{"formula": "SiN2", "sg": "Pa-3, #205", "case": "-2% uniaxial strain along [111]", "xc": "r2SCAN", "volume [Å³ per atom]": 7.2}
{"formula": "BSi2P", "sg": "I-42d", "xc": "r2SCAN", "volume [Å³ per atom]": 15.2}